Within r²SCAN with half a core hole, an O atom (neighbours Ga at 1.84 Å (which has 4 O), Ga at 1.84 Å (4 O), Zn at 1.93 Å (4 O)) in reduced-density amorphous InGaZnO₄ (ρ = 5.53 g cm⁻³) (undefected host, quenched structure no. 3, broadening width 1 eV, energies corrected to reproduce the experimental peak in ZnO) (remark: such values missed their lab check; a learned potential made the glass) is found to have an onset of the O K-edge absorption (where the cross-section reaches 0.25 Mb) of 532.70 eV, a centroid of the O K-edge absorption (over 528 to 548 eV) of 539.34 eV, a peak energy of the O K-edge absorption (1st of 4 peaks) of 535.5 eV, a peak energy of the O K-edge absorption (2nd of 4 peaks) of 538.5 eV, a peak energy of the O K-edge absorption (3rd of 4 peaks) of 541.8 eV and a peak energy of the O K-edge absorption (4th of 4 peaks) of 545.3 eV.